Simulation summary

| Formula | Symmetry | Case | Functional | Result |
|---|---|---|---|---|
| MnFeB2 | - | slab cut parallel to the (100) plane, ≈7-Å-thick layer with the outermost Fe substituted by V, indices in the ordered crystal's lattice basis | r2SCAN | density of electronic states g(E) within roughly 0.2 eV on either side of the Fermi level 0.389 states/eV per atom; spin polarization near the Fermi level 24.48 %; max. atomic spin moment ms 2.906 μ_B |
| MoP2 | Cmc21, no. 36 | - | r2SCAN | density of electronic states g(E) within roughly 0.2 eV on either side of the Fermi level 0.160 states/eV per atom |
| CaAl2C2 | P2/m, no. 10 | - | PBE | density of electronic states g(E) within roughly 0.2 eV on either side of the Fermi level 0.275 states/eV per atom |
| Pt3Hg(111) surface | Pm-3m, no. 221 | 4.6 Å thick film | r2SCAN | density of electronic states g(E) within roughly 0.2 eV on either side of the Fermi level 1.243 states/eV per atom |
| AgNiAl(110) surface | I4mm, no. 107 | 6.4 Å thick film | optB88-vdW | density of electronic states g(E) within roughly 0.2 eV on either side of the Fermi level 0.399 states/eV per atom |
| ThCr2Si2-type BaRh2As2 | I4/mmm | - | PBEsol | density of electronic states g(E) within roughly 0.2 eV on either side of the Fermi level 0.645 states/eV per atom |
| Fe3Ge | - | slab cut parallel to the (111) plane, slab thickness of about 8 Å | PBEsol | density of electronic states g(E) within roughly 0.2 eV on either side of the Fermi level 0.688 states/eV per atom; spin polarization near the Fermi level -48.89 %; max. atomic spin moment ms 2.262 μ_B |
| WPtNi | Imm2 | (100) surface, 6.8 Å film | PBE | density of electronic states g(E) within roughly 0.2 eV on either side of the Fermi level 0.842 states/eV per atom |
| FePd(11-20) surface | R-3m, no. 166 | 9.5 Å thick film | PBE | density of electronic states g(E) within roughly 0.2 eV on either side of the Fermi level 0.895 states/eV per atom; spin polarization near the Fermi level -66.42 %; max. atomic spin moment ms 3.048 μ_B |
| W | - | slab cut parallel to the (110) plane, thickness ~9 Å, In replacing the outermost W atoms | PBEsol | density of electronic states g(E) within roughly 0.2 eV on either side of the Fermi level 0.819 states/eV per atom |
| TiNbC2(11-20) surface | R-3m, no. 166 | 4.6 Å thick film | PBEsol | density of electronic states g(E) within roughly 0.2 eV on either side of the Fermi level 0.594 states/eV per atom |
| Ti2SiGe | C2/m | - | PBE | density of electronic states g(E) within roughly 0.2 eV on either side of the Fermi level 0.532 states/eV per atom; mean carrier speed at the Fermi energy 3.401 10⁵ m/s |